Simulation summary

formula & case & functional & remark & highest filled level relative to the wurtzite film's (aligned at the anions) [eV] & lowest empty level relative to the wurtzite film's (aligned at the anions) [eV] \\
\hline
layered hexagonal (held flat) AlN with In on 33.3% of the cation sites & clamped to the wurtzite phase's (0001) plane at 0% biaxial strain, one quasi-random Al32In16N48 cell & HSE06 on r2SCAN+rVV10 geometries & not checked against measurements & 0.55 & 0.33 \\